## trigonal C3NbTaTi (P-3m1), P-3m1-type order, 33% pairs of dissimilar atoms
DFT-PBEsol results
density of states within about 0.4 eV of the Fermi energy: 0.315 states/eV per atom
relative energy vs. P3m1 ordering: 0.205 meV/atom

## monoclinic AsBGa2N4 (Pm), same cell size and shape as InGa2BN4
optB88-vdW results
calculated bandgap energy: 0.51 eV

## orthorhombic Cd2SSe (Pmc21)
DFT-HSE06 results
calculated bandgap energy: 1.91 eV

## cubic MnOsTi2 (Fm-3m), at a pressure of 3 GPa
SevenNet-0 (machine-learned potential) results
remark: without LO-TO splitting
maximum zone-center phonon frequency (no LO-TO splitting): 246 cm⁻¹

## tetragonal B2OsRe2 (P4/mbm)
SevenNet-0 (machine-learned potential) results
frequency of the lowest Γ-point optical mode (negative values denote imaginary frequencies): -55.05 cm⁻¹

## geikielite (MgTiO3) (R-3), at 10 GPa
DFT-PBEsol results
frequency of the lowest Γ-point optical mode (negative values denote imaginary frequencies): 235.9 cm⁻¹

## Cd2TiSiO6 (Fm-3m)
PW91 results
formation energy from the elements: -2.07 eV per atom

## Al2NP (P-4m2)
DFT (LDA) results
Debye temperature (elastic): 663.9 K

## monoclinic S5Se3Sn4 (Cm), Cm-type order, 50% pairs of dissimilar atoms
PBE+D3(BJ) results
formation energy from the elements: -0.46 eV per atom

## tetragonal BaCaO6Ti2 (P4/mmm), +3% isotropic strain within the (110) plane
MACE-MPA-0 (machine-learned potential) results
strain energy: 23.12 meV/atom
average in-plane stress (tensile positive): 9.402 GPa

## monoclinic Cr2N7Ti5 (C2/m), C2/m-type order, 38% pairs of dissimilar atoms
DFT-r2SCAN results
density of states within about 0.4 eV of the Fermi energy: 0.397 states/eV per atom
spin polarization P close to the Fermi level: -4.80 %
largest on-site spin moment: 2.413 μB

## Na2O (Pn-3m)
DFT-PBEsol results
frequency of the lowest Γ-point optical mode (negative values denote imaginary frequencies): -27.96 cm⁻¹

## ScGaO3 (C2/m)
GLLB-SC results
remark: doubtful
directional harmonic mean hole mass ⟨1/mh*⟩⁻¹: 1.580 m0

## orthorhombic S3TeW2 (Imm2), +1.2% isotropic strain within the (010) plane
PBE+D3(BJ) results
atomic volume: 19.7 Å^3/atom

## rutile O2Ti, +1.5% shear, axes [100] and [001]
DFT-PBEsol results
average high-frequency dielectric constant: 7.963
mean long-wavelength refractive index: 2.822
experiment: unstrained O2Ti (rutile, P42/mnm): electronic permittivity = 7.37 (weighted mean over directions), refractive index = 2.7 (visible)

## monoclinic Cu2GaInO4 (P2/m), uniaxial [100] strain of -2%
PET-MAD-S 1.6 (machine-learned potential) results
atomic volume: 12.1 Å^3/atom